RbCrF6 in R-3, -1.2% biaxial strain in the (0001) plane / HSEsol / computed electronic band gap: 2.81 eV
Cs₃PS₃ in R3m / TM / harmonic average of the effective mass of holes over crystal directions: 2.125 m₀